Computed values

diamond cubic Si, Se-vacancy complex (V_Si–Se_Si), in its lowest form at each charge; hybrid DFT (HSE06) (remark: a charge isn't stable at this strain); E_f(ε) − E_f(0) for charge state q = -1 with EF at the VBM, biaxial strain ε = +2% in the (001) plane, most favorable orientation -91 meV